Calculated properties

Q: What does r²SCAN give for a (001) slab of Ti₅Ru₆As (~13 Å thick, indexed on the ordered crystal's axes, outermost Ti replaced by Mn)?
A: The density of states within about 0.2 eV of the Fermi level is 0.436 states/eV per atom, the spin polarisation near the Fermi level is 1.32 % and the largest spin moment on one atom is 4.084 μB.

Q: What does TM give for the (100) Ba₂YO₃F surface (space group #129) (8.7 Å thick layer)?
A: The ionization potential is 3.71 eV.

Q: What does HSE give for the (010) surface of Ca5S4Se (space group C2/m) (4.0 Å film)?
A: The theoretical smallest direct gap is 3.603 eV.

Task: estimate the SCAN+rVV10 result for a neutral Ni interstitial (Niᵢ) in BaNi₄Au₈ (space group #139) (26 atoms per supercell).
Answer: density of states within about 0.4 eV of the Fermi level 0.909 states/eV per atom

Task: estimate the MS-PBEl result for Sb substituting for Ge (8-fold site) in Ca5Ge3 (space group I4/mcm) (1 in 12) (remark: doubtful: it includes the strain energy of another functional's geometry).
Answer: substitution energy -1.39 eV

Task: estimate the DFT-LDA result for an atomically thin sheet of Y₂CBr₂ (space group #166) (3-layer slab).
Answer: theoretical smallest direct gap 0.829 eV

Q: What does mBEEF give for V₆AsP (space group #200)?
A: The density of states within about 0.4 eV of the Fermi level is 0.706 states/eV per atom.

Q: What does r²SCAN give for a neutral N interstitial in Mg2FeO4 (space group I41/amd) (28-atom cell)?
A: The density of states within about 0.4 eV of the Fermi level is 0.123 states/eV per atom, the spin polarisation near the Fermi level is 7.84 %, the net spin moment of the cell is 19 μB and the largest spin moment on one atom is 3.850 μB.

Q: What does GGA-PBEsol give for ZrTa₂ (space group #194)?
A: The density of states within about 0.4 eV of the Fermi level is 1.343 states/eV per atom.

Q: What does HSE06+D3(BJ) give for an atomically thin sheet of Ag₂RhCl₆ (space group #148) (2-layer slab)?
A: The density of states within about 0.2 eV of the Fermi level is 1.048 states/eV per atom.

Q: What does HSE give for the (100) Cd₂Hg₂ZnSe₅ surface (space group #119) (8.5 Å thick layer)?
A: The mean distance to the nearest neighbour is 2.550 Å, the distance between the film's outermost nuclei is 7.037 Å and the shortest distance between two atoms is 2.428 Å.

Q: What does HSE give for In₂Ga₂PAs₃ (space group #35)?
A: The theoretical widest gap near the Fermi level is 0.846 eV and the theoretical gap between filled and empty levels is 0.846 eV.

Q: What does r2SCAN+D3(BJ) give for an atomically thin sheet of SnTeS₄ (space group #10) (2-layer slab)?
A: The cleavage energy is 0.30 J/m².

Task: estimate the SCAN0 result for substitutional Sn on the P site (Sn(P)) (site 3 of 4) in In₂NP (space group #156) (doped with 25% tin) (remark: doubtful: the cell isn't fully relaxed).
Answer: net spin moment of the cell 0.333 μB and largest spin moment on one atom 0.152 μB

Task: estimate the HSE12s result for the (010) surface of Rb5H3Cl2 (space group C2/m) (4.3 Å film) (remark: doubtful: the cells may differ in a second way, such as a distortion that only some of them made, so their differences needn't come from the stated change).
Answer: theoretical band gap 3.67 eV

Task: estimate the HSE result for the (100) RuCoNiAl surface (space group #119) (7.2 Å thick layer).
Answer: net magnetic moment 0.91 μB per atom

Q: What does optB88-vdW give for a neutral vacant Sb site (Va(Sb)) in ZrNbSb (space group #62) (24-atom supercell, referenced to the pure elements) (remark: doubtful: it includes the strain energy of another functional's geometry)?
A: The formation energy is 3.53 eV.

Q: What does r²SCAN give for the (101) Zr₂Nb₂Pd surface (space group #139) (9.8 Å thick layer)?
A: The density of states within about 0.2 eV of the Fermi level is 1.006 states/eV per atom.

Task: estimate the GGA-PBEsol result for Ti₃CoSi₂ (space group #58).
Answer: volume 13.9 Å³ per atom

Task: estimate the r2SCAN+rVV10 result for Zn substituting for Al (site 2 of 2) in TaCo4Al3 (space group I4/mmm) (1 in 12).
Answer: density of states within about 0.4 eV of the Fermi level 0.402 states/eV per atom and largest spin moment on one atom 0.765 μB

Task: estimate the GGA-PBEsol result for the (001) surface of SrN (space group C2/m) (6.6 Å film).
Answer: work function 1.85 eV

Task: estimate the GGA-PBEsol result for the (112̄0) LaIrAs₂ surface (space group #166) (4.1 Å thick layer).
Answer: surface energy 1.16 J/m²

Q: What does GGA-PBEsol give for the (001) surface of MnAu2Ag6 (space group C2/m) (18.1 Å film)?
A: The spin polarisation near the Fermi level is -24.97 % and the largest spin moment on one atom is 4.106 μB.

Q: What does WC give for a (100) film of CaAu2In2 (about 9 Å thick (on the ordered crystal's own axes))?
A: The density of states within about 0.2 eV of the Fermi level is 0.598 states/eV per atom.